First-principles data

When Sr2La4Sb3N2 in I4/mmm is calculated with r2SCAN+rVV10, the states at Fermi level with spin-orbit coupling is 0.26 per eV per atom.

When Ca2YWO6 in P21/c is calculated with r2SCAN+U, the sizes of spin moments (with spin-orbit coupling, W) is 0.43 μB and the net spin moment (with spin-orbit coupling) is 0.97 μB per formula unit.

When Sc₂RhGa₂ in C2/m, #12 is calculated with r2SCAN, the permittivity at 633 nm (ε1) is -4.3 and the permittivity at 633 nm (ε2) is 18.

We ran r2SCAN on Sc₂Co₂₁B₆ in Fm3̄m, #225 and found that its states at the Fermi level is 0.85 per eV per atom.